Computed values

With CAM-B3LYP, we obtain for Ir substituting for Ge (site 3 of 3) in CaGe2O5 (space group P-1) (1 in 8) a calculated largest spacing between adjacent energy levels near the Fermi level of 5.622 eV, a calculated energy separation between the highest filled and lowest empty states of 5.622 eV, a total magnetic moment per cell of 1 μB and a largest single-site spin moment (m_max) of 0.464 μB.
Calculations on Ga replacing Zn (4-fold site) in LaZn3N3 (space group P6_3/mmc) (sublattice concentration 1/18) with GGA-PBEsol yield a substitution energy of 0.2 eV.
Calculations on a (100)-oriented CaIrFeGe2 surface (space group I-4m2) (4.1 Å thick layer) with HSE (remark: doubtful: it includes the strain energy of another functional's geometry) yield a γ_surf of 1.0 J/m².
With GGA-PBEsol, we obtain for a slab model of the (11-20) surface of BaAg2Al (roughly 11 angstroms thick, using the ordered phase's crystallographic axes, outermost silver atoms replaced by lithium) a DOS within ~0.2 eV of EF of 0.817 states/eV per atom.
With r2SCAN+rVV10, we obtain for a (11-20)-oriented LaAuCu2 surface (space group R3m) (6.4 Å thick layer) an E_vac − EF of 3.5 eV.
Calculations on a (10-11)-oriented PdTl2F6 surface (space group P-3m1) (10.4 Å thick layer) with HISS yield an EA of 4.8 eV.
Calculations on a (11-20)-oriented Hf2S surface (space group P6_3/mmc) (10.0 Å thick layer) with GGA-PBEsol yield an E_vac − EF of 3.5 eV.
With GGA-PBEsol, we obtain for a neutral Ge vacancy (site 2 of 4) in Ge2Si (space group C2) (24-atom cell, Si-rich) an E_f of 2.4 eV.